| compound | theory | remark | forward activation energy from the local minimum immediately preceding the transition state [eV] | transition-state energy relative to the local minimum just after it on the reaction path [eV] |
|---|---|---|---|---|
| the reaction cyclo[CH(SiCl)CHCHCHCH]* → (Cp)* + SiCl* on TaSi2(10-12) | non-spin-polarized r2SCAN+rVV10//rev-vdW-DF2 | the same calculation in rev-vdW-DF2 missed its lab check; these minima needn't be the lowest | 0.183 | 0.133 |